First-principles data

Formula	Symmetry	System	Method	Remark	Configurational energy (P3 ordering taken as zero) [meV/atom]
GeSi3O8	P312	P312 order with 38% unlike pairs	PBE	doubtful: it includes the strain energy of another functional's geometry	-1.014